When a Ga atom (bonded to 4 O; 3.84 Å from the defect) at an O vacancy (charge 0; the missing O was bonded to 1 In and 2 Zn; nearest metals In at 1.8 Å, Zn at 1.8 Å, Zn at 2.2 Å, Zn at 2.8 Å and In at 3.4 Å) in In-Ga-Zn oxide (amorphous, 1:1:2 metal atomic ratio) is calculated with LAK on r²SCAN geometries (remark: such values missed their lab check; a learned potential made the glass), the ⁷¹Ga quadrupolar coupling constant C_Q is -13.1 MHz. We ran HSE06 on r²SCAN geometries on a Ga atom (bonded to 4 O; 3.42 Å from the defect) at an O vacancy (charge 0; the missing O was bonded to 2 Ga and 1 Zn; nearest metals Ga at 1.3 Å, Ga at 1.7 Å, Zn at 2.3 Å, Ga at 3.1 Å and Zn at 3.1 Å) in In-Ga-Zn oxide (amorphous, 1:3:6 metal atomic ratio) (remark: such values missed their lab check; a learned potential made the glass) and found that its ⁷¹Ga quadrupolar coupling constant C_Q is -12.3 MHz. We ran HSE06 on r²SCAN geometries on a Ga atom (bonded to 4 O at 1.81 to 1.89 Å) (the 2nd highest in coupling of 3 such) in In-Ga-Zn oxide (amorphous, 1:2:1 metal atomic ratio) (defect-free, melt-quenched sample 4) (remark: such values missed their lab check; a learned potential made the glass) and found that its ⁷¹Ga quadrupolar coupling constant C_Q is -13.1 MHz. We ran r²SCAN on a Ga atom (bonded to 5 O; 3.93 Å from the defect) at an O vacancy holding one H (charge +1; as H on metal; the missing O was bonded to 3 Ga; nearest metals Ga at 1.7 Å, Ga at 1.9 Å, Ga at 2.5 Å, Ga at 3.1 Å and Ga at 3.5 Å) in amorphous Ga2O3 (a-Ga2O3) (remark: such values missed their lab check; a learned potential made the glass) and found that its ⁷¹Ga quadrupolar coupling constant C_Q is -12.5 MHz and its ηQ is 0.54. We ran HSE06 on r²SCAN geometries on a Ga atom (bonded to 4 O; 3.52 Å from the defect) at an O vacancy (charge +2; the missing O was bonded to 1 In and 2 Ga; nearest metals Ga at 1.9 Å, Ga at 2.0 Å, In at 2.4 Å, Ga at 3.3 Å and Ga at 3.5 Å) in low-density non-crystalline InGaZnO4 (mass density 4.75 g/cm³) (remark: such values missed their lab check; a learned potential made the glass) and found that its ⁷¹Ga quadrupolar coupling constant C_Q is -36.7 MHz. We ran LAK on r²SCAN geometries on a Ga atom (bonded to 5 O; 2.43 Å from the defect) at interstitial H (charge +1; as a hydroxyl; nearest metals Ga at 2.4 Å, Ga at 2.5 Å, Zn at 2.8 Å, Zn at 2.9 Å and Zn at 3.3 Å) in non-crystalline Ga-Zn oxide of metal composition Ga:Zn = 2:1 (remark: such values missed their lab check; a learned potential made the glass; includes a lasting rearrangement of the glass) and found that its ⁷¹Ga quadrupolar coupling constant C_Q is 16.3 MHz. We ran HSE06 on r²SCAN geometries on a Ga atom (bonded to 4 O at 1.83 to 1.87 Å) (the higher in coupling of 2 such) in non-crystalline In-Ga oxide of metal composition In:Ga = 1:1 (defect-free, melt-quenched sample 3) (remark: such values missed their lab check; a learned potential made the glass) and found that its ⁷¹Ga quadrupolar coupling constant C_Q is 10.1 MHz. When a Ga atom (bonded to 5 O; to 4 O without the defect; 2.41 Å from the defect) at an O vacancy holding two H (charge +2; as one H on metal and a hydroxyl; the missing O was bonded to 1 In, 1 Ga and 2 Zn; nearest metals In at 1.8 Å, Zn at 2.0 Å, Zn at 2.2 Å, Ga at 2.4 Å and Zn at 3.6 Å) in In-Ga-Zn oxide (amorphous, 2:1:1 metal atomic ratio) is calculated with LAK on r²SCAN geometries (remark: such values missed their lab check; a learned potential made the glass), the ⁷¹Ga quadrupolar coupling constant C_Q is 17.6 MHz. We ran r²SCAN with semicore states on a Ga atom (bonded to 4 O at 1.85 to 1.88 Å) (the higher in coupling of 2 such) in In-Ga-Zn oxide (amorphous, 1:3:2 metal atomic ratio) (defect-free, melt-quenched sample 7) (remark: such values missed their lab check; a learned potential made the glass) and found that its ⁷¹Ga quadrupolar coupling constant C_Q is 17.4 MHz. We ran r²SCAN on a Ga atom (bonded to 5 O; 3.86 Å from the defect) at interstitial H (charge +1; as a hydroxyl; nearest metals Ga at 2.4 Å, Zn at 2.5 Å, Zn at 2.6 Å, Ga at 2.8 Å and Zn at 3.1 Å) in non-crystalline Ga-Zn oxide of metal composition Ga:Zn = 1:2 (remark: such values missed their lab check; a learned potential made the glass) and found that its ⁷¹Ga quadrupolar coupling constant C_Q is -11.3 MHz and its ηQ is 0.39. When a Ga atom (with a share of the trapped electrons; neighbours O at 1.83, 1.87 and 1.96 Å; nearest metal Ga at 2.48 Å; 2.41 Å from the defect) at an O vacancy holding one H (charge -1; as H on metal; the missing O was bonded to 2 Ga and 1 Zn; nearest metals Ga at 1.9 Å, Zn at 1.9 Å, Ga at 2.4 Å, Zn at 3.2 Å and Ga at 3.3 Å) in amorphous Ga-Zn oxide (Ga:Zn = 1:1) is calculated with HSE06 on r²SCAN geometries (remark: such values missed their lab check; a learned potential made the glass; metals trap two of the electrons, and in HSE06 such forms are almost never as stable as charge +1), the ⁷¹Ga quadrupolar coupling constant C_Q is -23.0 MHz and the ηQ is 0.58. We ran HSE06 on r²SCAN geometries on a Ga atom (neighbours O at 1.93, 1.94, 1.98 and 1.98 Å; H at 1.74 Å; nearest metal In at 3.12 Å; 1.58 Å from the defect) at an O vacancy holding one H (charge +1; as H on metal; the missing O was bonded to 2 In and 1 Ga; nearest metals Ga at 1.6 Å, In at 2.2 Å, In at 2.6 Å, In at 3.2 Å and In at 3.6 Å) in In-Ga-Zn oxide (amorphous, 3:1:1 metal atomic ratio) (remark: such values missed their lab check; a learned potential made the glass) and found that its ⁷¹Ga quadrupolar coupling constant C_Q is 13.2 MHz and its ηQ is 0.39. When a Ga atom (bonded to 4 O; 3.83 Å from the defect) at an O vacancy holding one H (charge +1; as H on metal; the missing O was bonded to 2 Ga and 1 Zn; nearest metals Ga at 1.9 Å, Ga at 2.0 Å, Ga at 3.2 Å, Ga at 3.3 Å and Zn at 3.5 Å) in non-crystalline Ga-Zn oxide of metal composition Ga:Zn = 5:1 is calculated with r²SCAN (remark: such values missed their lab check; a learned potential made the glass), the ⁷¹Ga quadrupolar coupling constant C_Q is 19.6 MHz and the ηQ is 0.34. When a Ga atom (bonded to 6 O; 3.44 Å from the defect) at an O vacancy (charge +2; the missing O was bonded to 2 In and 2 Ga; nearest metals Ga at 2.2 Å, In at 2.6 Å, In at 2.7 Å, Ga at 2.7 Å and Ga at 3.4 Å) in amorphous In-Ga oxide (In:Ga = 2:1) is calculated with HSE06 on r²SCAN geometries (remark: such values missed their lab check; a learned potential made the glass), the ⁷¹Ga quadrupolar coupling constant C_Q is 19.0 MHz. When a Ga atom (bonded to 4 O at 1.82 to 1.84 Å) in non-crystalline In-Ga oxide of metal composition In:Ga = 1:2 (defect-free, melt-quenched sample 1) is calculated with r²SCAN with semicore states (remark: such values missed their lab check; a learned potential made the glass), the ⁷¹Ga quadrupolar coupling constant C_Q is -14.2 MHz. We ran HSE06 on r²SCAN geometries on a Ga atom (bonded to 4 O; 3.44 Å from the defect) at an O vacancy (charge +2; the missing O was bonded to 1 In, 1 Ga and 2 Zn; nearest metals Zn at 2.1 Å, Zn at 2.2 Å, In at 2.4 Å, Ga at 2.5 Å and In at 3.0 Å) in In-Ga-Zn oxide (amorphous, 2:1:3 metal atomic ratio) (remark: such values missed their lab check; a learned potential made the glass) and found that its ⁷¹Ga quadrupolar coupling constant C_Q is 25.2 MHz. When a Ga atom (bonded to 6 O at 1.92 to 2.06 Å) in non-crystalline In-Ga oxide of metal composition In:Ga = 1:5 (defect-free, melt-quenched sample 2) is calculated with r²SCAN (remark: such values missed their lab check; a learned potential made the glass), the ⁷¹Ga quadrupolar coupling constant C_Q is 10.3 MHz and the ηQ is 0.78. We ran r²SCAN on a Ga atom (bonded to 5 O; to 4 O without the defect; 2.58 Å from the defect) at interstitial H (charge -1; as a hydroxyl; nearest metals Ga at 2.4 Å, Zn at 2.4 Å, Ga at 2.6 Å, In at 2.8 Å and Zn at 2.9 Å) in In-Ga-Zn oxide (amorphous, 2:2:1 metal atomic ratio) (remark: such values missed their lab check; a learned potential made the glass; it may ionize in a larger cell; metals trap two of the electrons, and in HSE06 such forms are almost never as stable as charge +1) and found that its ⁷¹Ga quadrupolar coupling constant C_Q is -20.0 MHz and its ηQ is 0.31. When a Ga atom (bonded to 4 O; 2.68 Å from the defect) at interstitial H (charge -1; as a hydroxyl; nearest metals Zn at 2.5 Å, In at 2.6 Å, In at 2.6 Å, Ga at 2.7 Å and Zn at 2.9 Å) in In-Ga-Zn oxide (amorphous, 5:1:6 metal atomic ratio) is calculated with LAK on r²SCAN geometries (remark: such values missed their lab check; a learned potential made the glass; it may ionize in a larger cell; metals trap two of the electrons, and in HSE06 such forms are almost never as stable as charge +1), the ⁷¹Ga quadrupolar coupling constant C_Q is 16.7 MHz. We ran LAK on r²SCAN geometries on a Ga atom (bonded to 4 O; to 5 O without the defect; 2.25 Å from the defect) at an O vacancy holding two H (charge +2; as one H on metal and a hydroxyl; the missing O was bonded to 2 In, 1 Ga and 1 Zn; nearest metals In at 2.0 Å, In at 2.2 Å, Ga at 2.2 Å, Zn at 2.9 Å and Ga at 3.4 Å) in In-Ga-Zn oxide (amorphous, 3:1:2 metal atomic ratio) (remark: such values missed their lab check; a learned potential made the glass) and found that its ⁷¹Ga quadrupolar coupling constant C_Q is 11.9 MHz. When a Ga atom (bonded to 4 O; 3.74 Å from the defect) at an O vacancy (charge 0; the missing O was bonded to 1 In and 2 Ga; nearest metals Ga at 1.2 Å, In at 1.9 Å, Ga at 2.1 Å, Ga at 3.3 Å and Zn at 3.4 Å) in In-Ga-Zn oxide (amorphous, 2:1:2 metal atomic ratio) is calculated with LAK on r²SCAN geometries (remark: such values missed their lab check; a learned potential made the glass; it may ionize in a larger cell), the ⁷¹Ga quadrupolar coupling constant C_Q is -18.4 MHz. We ran LAK on r²SCAN geometries on a Ga atom (bonded to 5 O; 3.88 Å from the defect) at interstitial H (charge -1; as H on metal; nearest metals In at 1.7 Å, In at 2.4 Å, In at 3.1 Å, Zn at 3.3 Å and Zn at 3.6 Å) in In-Ga-Zn oxide (amorphous, 4:2:3 metal atomic ratio) (remark: such values missed their lab check; a learned potential made the glass; usually not the lowest form at this charge) and found that its ⁷¹Ga quadrupolar coupling constant C_Q is 13.6 MHz. We ran r²SCAN with semicore states on a Ga atom (bonded to 4 O at 1.82 to 1.89 Å) in In-Ga-Zn oxide (amorphous, 10:1:1 metal atomic ratio) (defect-free, melt-quenched sample 1) (remark: such values missed their lab check; a learned potential made the glass) and found that its ⁷¹Ga quadrupolar coupling constant C_Q is -22.4 MHz. We ran LAK on r²SCAN geometries on a Ga atom (bonded to 4 O; 2.93 Å from the defect) at interstitial H (charge +1; as a hydroxyl; nearest metals In at 2.5 Å, In at 2.7 Å, In at 2.7 Å, Ga at 2.8 Å and Ga at 2.9 Å) in non-crystalline In-Ga oxide of metal composition In:Ga = 3:1 (remark: such values missed their lab check; a learned potential made the glass; includes a lasting rearrangement of the glass) and found that its ⁷¹Ga quadrupolar coupling constant C_Q is 10.6 MHz.